| formula | case | theory | force pulling the F back (at 6.27 fs) [eV/Å] | force pulling the F back (at 13.78 fs) [eV/Å] | force pulling the F back (at 22.68 fs) [eV/Å] | force pulling the F back (at 33.18 fs) [eV/Å] | force pulling the F back (at 46.68 fs) [eV/Å] | force pulling the F back (at 63.18 fs) [eV/Å] |
|---|---|---|---|---|---|---|---|---|
| HF-modified H:Si₀.₅Ge₀.₅(100)-(2×1) (4.9 added HF/nm², originally one H per dimer atom) | recoil ejection of F from the surface, outermost F coordinated to 1 Si of the surface, one run after a 7.923 eV kick straight out along the normal, lateral cell area 1.22 nm², 0 K | r²SCAN molecular dynamics | 4.60 | 3.54 | 2.47 | 1.30 | 0.71 | 0.44 |